An isolated [2-1-10] nanowire with a diameter of 0.58 nm, made of Al3Pd2 (P-3m1) (periodic Al4Pd3 cell of 7 atoms, current parallel to the wire, at 300 K) was studied in PBEsol on rescaled r²SCAN geometries (remark: not checked against measurements), where its ballistic conductance at -0.2 eV relative to the Fermi level equals 2.65 G₀, its ballistic conductance at -0.1 eV relative to the Fermi level equals 4.72 G₀, its ballistic conductance at +0.1 eV relative to the Fermi level equals 3.46 G₀ and its ballistic conductance at +0.2 eV relative to the Fermi level equals 3.87 G₀.